Computed values

When SrIn2O4 (Fd-3m) (at 600 K) is calculated with DFT (r2SCAN), the ω at 50% κ_ph accumulation (100 nm grains) is 62 cm-1 and the ω at 90% κ_ph accumulation (100 nm grains) is 191 cm-1. We ran r2SCAN+U on ScSnMoO6 (P42nm) (at 300 K) and found that its ω at 50% κ_ph accumulation (100 nm grains) is 105 cm-1 and its ω at 90% κ_ph accumulation (100 nm grains) is 251 cm-1. We ran r2SCAN+rVV10 on orthorhombic BaTm2Se4 (#62) (temperature: 600 K) and found that its ω at 50% κ_ph accumulation (100 nm grains) is 46 cm-1 and its ω at 90% κ_ph accumulation (100 nm grains) is 97 cm-1. When hexagonal ZrS2 (#186) (temperature: 300 K) is calculated with r2SCAN+rVV10, the ω at 50% κ_ph accumulation (100 nm grains) is 87 cm-1 and the ω at 90% κ_ph accumulation (100 nm grains) is 167 cm-1. We ran r2SCAN+rVV10 on monoclinic Sr4AsPBr2 (#10) (temperature: 600 K) and found that its ω at 50% κ_ph accumulation (100 nm grains) is 53 cm-1 and its ω at 90% κ_ph accumulation (100 nm grains) is 139 cm-1. We ran r2SCAN+U on perovskite HoVO3 (temperature: 600 K) and found that its ω at 50% κ_ph accumulation (100 nm grains) is 71 cm-1 and its ω at 90% κ_ph accumulation (100 nm grains) is 352 cm-1. We ran r2SCAN+rVV10 on Ag2ScAlSe4 (Pmn21) (at 300 K) and found that its ω at 50% κ_ph accumulation (100 nm grains) is 39 cm-1 and its ω at 90% κ_ph accumulation (100 nm grains) is 199 cm-1. When hexagonal La3UO6Cl3 (#176) (temperature: 600 K) is calculated with DFT (r2SCAN), the ω at 50% κ_ph accumulation (100 nm grains) is 56 cm-1 and the ω at 90% κ_ph accumulation (100 nm grains) is 424 cm-1. We ran DFT (r2SCAN) on orthorhombic BaTa2O6 (#55) (temperature: 300 K) and found that its ω at 50% κ_ph accumulation (100 nm grains) is 108 cm-1 and its ω at 90% κ_ph accumulation (100 nm grains) is 362 cm-1. We ran DFT (r2SCAN) on trigonal Sr2ZnCoO2Se2 (#156) (temperature: 600 K) and found that its ω at 50% κ_ph accumulation (100 nm grains) is 72 cm-1 and its ω at 90% κ_ph accumulation (100 nm grains) is 145 cm-1. When orthorhombic Ba4Y2Cu6O13 (#47) (temperature: 300 K) is calculated with DFT (r2SCAN), the ω at 50% κ_ph accumulation (100 nm grains) is 110 cm-1 and the ω at 90% κ_ph accumulation (100 nm grains) is 330 cm-1. When Ba2NiUO6 (Fm-3m) (at 600 K) is calculated with r2SCAN+U, the ω at 50% κ_ph accumulation (100 nm grains) is 90 cm-1 and the ω at 90% κ_ph accumulation (100 nm grains) is 327 cm-1. When monoclinic GdMoO4F (#14) (temperature: 600 K) is calculated with DFT (r2SCAN), the ω at 50% κ_ph accumulation (100 nm grains) is 53 cm-1 and the ω at 90% κ_ph accumulation (100 nm grains) is 788 cm-1. We ran r2SCAN+U on rhombohedral Fe3B7O13Cl (#161) (temperature: 600 K) and found that its ω at 50% κ_ph accumulation (100 nm grains) is 83 cm-1 and its ω at 90% κ_ph accumulation (100 nm grains) is 450 cm-1. We ran DFT (r2SCAN) on cubic ZrRuTe (#216) (temperature: 300 K) and found that its ω at 50% κ_ph accumulation (100 nm grains) is 104 cm-1 and its ω at 90% κ_ph accumulation (100 nm grains) is 170 cm-1. When monoclinic Ba6TeSe2S3 (#12) (temperature: 300 K) is calculated with r2SCAN+rVV10, the ω at 50% κ_ph accumulation (100 nm grains) is 49 cm-1 and the ω at 90% κ_ph accumulation (100 nm grains) is 92 cm-1. We ran r2SCAN+U on triclinic PdCrF6 (#2) (temperature: 300 K) and found that its ω at 50% κ_ph accumulation (100 nm grains) is 83 cm-1 and its ω at 90% κ_ph accumulation (100 nm grains) is 198 cm-1. When monoclinic Cu2Al6O5(BO3)4 (#8) (temperature: 300 K) is calculated with DFT (r2SCAN), the ω at 50% κ_ph accumulation (100 nm grains) is 98 cm-1 and the ω at 90% κ_ph accumulation (100 nm grains) is 501 cm-1. We ran r2SCAN+rVV10 on orthorhombic GaTeF (#58) (temperature: 300 K) and found that its ω at 50% κ_ph accumulation (100 nm grains) is 45 cm-1 and its ω at 90% κ_ph accumulation (100 nm grains) is 96 cm-1. We ran DFT (r2SCAN) on hexagonal Sr3AlN3 (#176) (temperature: 300 K) and found that its ω at 50% κ_ph accumulation (100 nm grains) is 71 cm-1 and its ω at 90% κ_ph accumulation (100 nm grains) is 168 cm-1. We ran DFT (r2SCAN) on orthorhombic MgSeO3 (#62) (temperature: 300 K) and found that its ω at 50% κ_ph accumulation (100 nm grains) is 96 cm-1 and its ω at 90% κ_ph accumulation (100 nm grains) is 248 cm-1. We ran DFT (r2SCAN) on Y3GaS6 (Cmc21) (at 300 K) and found that its ω at 50% κ_ph accumulation (100 nm grains) is 55 cm-1 and its ω at 90% κ_ph accumulation (100 nm grains) is 136 cm-1. When cubic TiIrZnAl (#216) (temperature: 600 K) is calculated with DFT (r2SCAN), the ω at 50% κ_ph accumulation (100 nm grains) is 76 cm-1 and the ω at 90% κ_ph accumulation (100 nm grains) is 278 cm-1. We ran DFT (r2SCAN) on monoclinic Cs4IrO4 (#12) (temperature: 300 K) and found that its ω at 50% κ_ph accumulation (100 nm grains) is 37 cm-1 and its ω at 90% κ_ph accumulation (100 nm grains) is 251 cm-1.